Computed values

* Au4AgCu2Sn5 [P3m1], platinum at the gold position (Pt(Au)) (site 2 of 4), 1 in 12: r2SCAN+SOC DOS near EF (about ±0.4 eV) 0.368 states/eV per atom
* Pt2In3 [P-3m1], Cd substituting for In (11-fold site), 1 in 18: HSE06 DOS near EF (about ±0.4 eV) 0.205 states/eV per atom
* MoRu6Co3 [P3m1]: r2SCAN DOS near EF (about ±0.4 eV) 0.922 states/eV per atom, spin polarisation of the electronic states near the Fermi level -20.40 %, maximum spin magnetic moment on a single atom 1.940 μ_B
* In4GaAlSb6 [Pmm2], phosphorus at the antimony position (P(Sb)) (site 1 of 6), 1 in 12: SCAN+rVV10 (remark: doubtful) DOS near EF (about ±0.4 eV) 0.386 states/eV per atom